Computed values

| formula | space group | system | method | remark | result |
|---|---|---|---|---|---|
| CaAg | Cmcm | (100) surface, 6.2 Å film | PBE | - | mean nearest-neighbour (NN) spacing 3.011 Å; separation of the film's two opposite outermost atomic planes 4.112 Å; shortest interatomic distance 2.871 Å |
| ZrO2 | P42/nmc | (100) surface, 9.1 Å film | PBE | - | mean nearest-neighbour (NN) spacing 2.067 Å; separation of the film's two opposite outermost atomic planes 7.393 Å; shortest interatomic distance 2.017 Å |
| Ni3In2Bi2(001) surface | C2/m | 15.4 Å slab | r²SCAN | - | mean nearest-neighbour (NN) spacing 2.609 Å; separation of the film's two opposite outermost atomic planes 13.92 Å; shortest interatomic distance 2.464 Å |
| Pt2Si | I4/mmm | (100) surface, 5.9 Å film | PBEsol | - | mean nearest-neighbour (NN) spacing 2.417 Å; separation of the film's two opposite outermost atomic planes 3.934 Å; shortest interatomic distance 2.407 Å |
| PVO4(100) surface | I-4 | 5.2 Å slab | PBE | - | mean nearest-neighbour (NN) spacing 1.612 Å; separation of the film's two opposite outermost atomic planes 2.807 Å; shortest interatomic distance 1.549 Å |
| CaMn2Pb2(100) surface | I4/mmm | 9.0 Å slab | PBE | not the ground state | mean nearest-neighbour (NN) spacing 2.912 Å; separation of the film's two opposite outermost atomic planes 7.755 Å; shortest interatomic distance 2.754 Å |
| indium sesquioxide | - | slab model of the (0001) surface, thickness of about 10 Å, with substitution of the outermost In by Sc | PBE | - | mean nearest-neighbour (NN) spacing 2.094 Å; thickness between the outermost atoms 7.374 Å; distance from a substituted site to the nearest host atom in the film 2.024 Å |
| As2Sb2Br5ClI6 | - | two-dimensional crystal | r²SCAN | - | mean nearest-neighbour (NN) spacing 2.570 Å; thickness between the outermost atoms 3.527 Å; cell parameter a 7.457 Å; cell parameter along the b axis 12.97 Å; mean Cl NN distance 2.227 Å; mean Br NN distance 2.403 Å |